Computed values

[r²SCAN] BaGe7P12 in R-3: modulus of rigidity = 37.7 GPa, Young's modulus = 90.4 GPa, Poisson's ratio (μ) = 0.20, mass density = 3.87 g/cm3, bulk modulus B = 49.9 GPa, Ranganathan–Ostoja-Starzewski anisotropy index = 0.30